## rutile GeO$_{2}$ (P4$_{2}$/mnm, No. 136), Rh substitutional on Ge, charge 0, spin 1/2, about D2h symmetry, nucleus: Ge with 6 O at 1.86 to 1.91 Å, 3.45 Å from the atom with the most spin, mean of 4 alike
r2SCAN on HSE06 geometries results
remark: the isotropic part lacks core polarization
isotropic ⁷³Ge hyperfine constant: 2.40 MHz
anisotropic ⁷³Ge hyperfine coupling constant b (A∥ = a + 2b): -0.03 MHz

## Ge, Au substitutional, at the measured lattice, charge 0, spin 1/2, about Cs symmetry, nucleus: Ge with 4 Ge at 2.44 to 2.45 Å, 4.0 Å from the atom with the most spin, mean of 2 alike
PBEsol on HSE06 geometries results
remark: sensitive to the k-mesh; the isotropic part lacks core polarization
isotropic ⁷³Ge hyperfine constant: -3.54 MHz
anisotropic ⁷³Ge hyperfine coupling constant b (A∥ = a + 2b): -0.85 MHz